Calculated properties

Hf5Te4 [I4/m]; GGA-PBEsol; a 10.62 Å; c-axis lattice parameter 3.726 Å
AlIn2N3 [P63mc]; r²SCAN; a 3.389 Å; c-axis lattice parameter 16.68 Å